Simulation summary

Crystal	Symmetry	Theory	Calculated E_g^dir [eV]	Calculated fundamental gap including spin–orbit effects [eV]
tetragonal Pt4Ti3Sb4	I-42m, tetragonal	r²SCAN	1.12	0.86